Calculations on InAl3P3Bi (P3m1) with PET-OMat-S (machine-learned potential) yield a formation energy of -0.26 eV/atom. Calculations on chalcopyrite silver aluminum diselenide with r2SCAN yield a formation energy of -0.74 eV/atom. With r2SCAN, we obtain for LiScPtSn (No. 216) a formation energy of -1.02 eV/atom. With PET-MAD-S 1.6 (machine-learned potential), we obtain for Cu2ZnI4 (No. 121) a formation energy of -0.55 eV/atom. Calculations on LiZnSBr (No. 156) with PET-OMat-S (machine-learned potential) yield a formation energy of -1.18 eV/atom. With PBEsol, we obtain for Cu2ZnSnO4 (No. 12) a formation energy of -1.13 eV/atom. Calculations on BaAu2GeTe4 (No. 23) with PBEsol (remark: doubtful: it relaxed to a cell whose proportions differ from the given one's by over 8%) yield a formation energy of -0.46 eV/atom. With r2SCAN, we obtain for PbTiAlSnO6 (No. 6) a formation energy of -2.31 eV/atom. Calculations on NaLuTe2 (No. 166) with AM05 yield a formation energy of -1.26 eV/atom. With HSE06, we obtain for Sr2CuSi (No. 160) a formation energy of -0.32 eV/atom. With vdW-DF-cx, we obtain for Mg2ZnO3 (C2/m) (remark: doubtful: it includes the strain energy of another functional's geometry) a formation energy of -2.50 eV/atom. Calculations on Ir4Tl4AlB (No. 12) with r2SCAN yield a formation energy of 0.01 eV/atom. With r2SCAN, we obtain for ZrMo5Ge2 (P-4m2) a formation energy of -0.21 eV/atom. With PBEsol, we obtain for PbCr2O6 (No. 162) a formation energy of -1.66 eV/atom. Calculations on Mg7HgO8 (Pmmm) with PBEsol yield a formation energy of -2.43 eV/atom. With RPA@PBEsol, we obtain for NbCo2Cu (Fm-3m) (remark: doubtful: it includes the strain energy of another functional's geometry) a formation energy of -0.01 eV/atom. Calculations on CaPdAg4 (No. 216) with LDA yield a formation energy of -0.19 eV/atom. Calculations on Ti2MoAl5 (I4/mmm) with PBEsol yield a formation energy of -0.31 eV/atom. With HSE06, we obtain for TiCuAl6 (P4/mmm) a formation energy of -0.18 eV/atom. With r2SCAN, we obtain for BaCa8As6 (No. 148) a formation energy of -1.37 eV/atom. With LDA, we obtain for InGaAl2AsPSb2 (No. 1) (remark: doubtful: it includes the strain energy of another functional's geometry) a formation energy of -0.21 eV/atom. Calculations on PtCoSi (No. 216) with PBEsol yield a formation energy of -0.56 eV/atom. With r2SCAN, we obtain for CsLiHfF6 (No. 149) (remark: doubtful: two programs disagree under PBEsol) a formation energy of -3.68 eV/atom. With LDA, we obtain for Nb2WRuC4 (No. 156) a formation energy of -0.04 eV/atom. Calculations on W4PdSi5 (P4/mmm) with PET-MAD-S 1.6 (machine-learned potential) yield a formation energy of -0.03 eV/atom. With HSE06, we obtain for Ga5Sb3Te3 (No. 25) a formation energy of -0.32 eV/atom. Calculations on Ca2AuSb (No. 225) with PBEsol yield a formation energy of -0.91 eV/atom. Calculations on Ta2WAl (No. 123) with PBEsol yield a formation energy of -0.11 eV/atom. With MS0, we obtain for AgHg2TlTe4 (No. 121) a formation energy of -0.21 eV/atom. Calculations on Ba3Al2Zn (No. 123) with HSE06 yield a formation energy of -0.08 eV/atom. With SCAN+rVV10, we obtain for MgCd2Se3 (No. 36) (remark: doubtful: it includes the strain energy of another functional's geometry) a formation energy of -0.92 eV/atom. Calculations on InBiO4 (No. 65) with PBEsol yield a formation energy of -1.18 eV/atom.